[r2SCAN] TmNiAl4 [Cmcm]: volume-normalized absorption cross section of a small nanosphere in water (400–700 nm) = 11 μm²/μm³, volume-normalized absorption cross section of a small nanosphere in water (700–1350 nm) = 4.5 μm²/μm³
[r2SCAN] Sr6PdAg5 [Cmmm]: volume-normalized absorption cross section of a small nanosphere in water (400–700 nm) = 31 μm²/μm³, volume-normalized absorption cross section of a small nanosphere in water (700–1350 nm) = 14 μm²/μm³
[r2SCAN] Sr3CaCu [Pm-3m]: volume-normalized absorption cross section of a small nanosphere in water (400–700 nm) = 65 μm²/μm³, volume-normalized absorption cross section of a small nanosphere in water (700–1350 nm) = 7.1 μm²/μm³
[r2SCAN] ZrTaZn4 [F-43m]: volume-normalized absorption cross section of a small nanosphere in water (400–700 nm) = 16 μm²/μm³, volume-normalized absorption cross section of a small nanosphere in water (700–1350 nm) = 4.7 μm²/μm³
[r2SCAN] Sc4Zr3TaN8 [R-3m]: volume-normalized absorption cross section of a small nanosphere in water (400–700 nm) = 47 μm²/μm³, volume-normalized absorption cross section of a small nanosphere in water (700–1350 nm) = 2.8 μm²/μm³
[r2SCAN] YPd7Zn5 [Imm2]: volume-normalized absorption cross section of a small nanosphere in water (400–700 nm) = 18 μm²/μm³, volume-normalized absorption cross section of a small nanosphere in water (700–1350 nm) = 5.0 μm²/μm³
[r2SCAN] Zr3Cu3Al2 [P63/mcm]: volume-normalized absorption cross section of a small nanosphere in water (400–700 nm) = 14 μm²/μm³, volume-normalized absorption cross section of a small nanosphere in water (700–1350 nm) = 3.8 μm²/μm³
[r2SCAN] SmPd3S4 [Pm-3n]: volume-normalized absorption cross section of a small nanosphere in water (400–700 nm) = 14 μm²/μm³, volume-normalized absorption cross section of a small nanosphere in water (700–1350 nm) = 4.3 μm²/μm³
[r2SCAN] LaCu2Zn4 [I4/mmm]: volume-normalized absorption cross section of a small nanosphere in water (400–700 nm) = 13 μm²/μm³, volume-normalized absorption cross section of a small nanosphere in water (700–1350 nm) = 4.3 μm²/μm³
[r2SCAN] PdCu2Au [Pmmn]: volume-normalized absorption cross section of a small nanosphere in water (400–700 nm) = 22 μm²/μm³, volume-normalized absorption cross section of a small nanosphere in water (700–1350 nm) = 4.8 μm²/μm³
[r2SCAN] Rh4GaAs [Pmc21]: volume-normalized absorption cross section of a small nanosphere in water (400–700 nm) = 14 μm²/μm³, volume-normalized absorption cross section of a small nanosphere in water (700–1350 nm) = 3.8 μm²/μm³
[r2SCAN] Ti3AlN [C2/m]: volume-normalized absorption cross section of a small nanosphere in water (400–700 nm) = 15 μm²/μm³, volume-normalized absorption cross section of a small nanosphere in water (700–1350 nm) = 5.1 μm²/μm³
[r2SCAN] DyNiP [P63/mmc]: volume-normalized absorption cross section of a small nanosphere in water (400–700 nm) = 21 μm²/μm³, volume-normalized absorption cross section of a small nanosphere in water (700–1350 nm) = 7.0 μm²/μm³
[r2SCAN] MgTiNiZn [F-43m]: volume-normalized absorption cross section of a small nanosphere in water (400–700 nm) = 15 μm²/μm³, volume-normalized absorption cross section of a small nanosphere in water (700–1350 nm) = 6.1 μm²/μm³
[r2SCAN] ScNiGe3 [Cmmm]: volume-normalized absorption cross section of a small nanosphere in water (400–700 nm) = 13 μm²/μm³, volume-normalized absorption cross section of a small nanosphere in water (700–1350 nm) = 3.7 μm²/μm³
[r2SCAN] Mg3Rh2Zn4 [C2/m]: volume-normalized absorption cross section of a small nanosphere in water (400–700 nm) = 15 μm²/μm³, volume-normalized absorption cross section of a small nanosphere in water (700–1350 nm) = 6.0 μm²/μm³